Calculated properties

r2SCAN+rVV10 run on W0.744Mo0.256S2 (space group R3m, rhombohedral), chemically disordered alloy finished: ΔE_mix = -1.2 meV per atom, alloy interaction parameter = -0.019 eV per shared site, ρ = 6.89 g/cc, excess volume relative to Vegard's law = 0.1 %
DFT (r2SCAN) run on Zr5Si1.5Ir1.5 (space group P6_3/mcm, hexagonal), chemically disordered alloy finished: ΔE_mix = 60.7 meV per atom, alloy interaction parameter = 0.647 eV per shared site, spin magnetisation per atom = 0.00 Bohr magnetons per atom, ρ = 8.39 g/cc, excess volume relative to Vegard's law = 0.8 %
DFT (r2SCAN) run on Pt2Al1.5In1.5 (space group P-3m1, trigonal), chemically disordered alloy finished: ΔE_mix = 51.9 meV per atom, alloy interaction parameter = 0.346 eV per shared site, ρ = 11.05 g/cc, excess volume relative to Vegard's law = 1.0 %
r2SCAN+rVV10 run on Y0.75La0.25AgSb2 (space group P4/nmm, tetragonal), chemically disordered alloy finished: ΔE_mix = 4.4 meV per atom, alloy interaction parameter = 0.094 eV per shared site, ρ = 7.59 g/cc, excess volume relative to Vegard's law = 0.1 %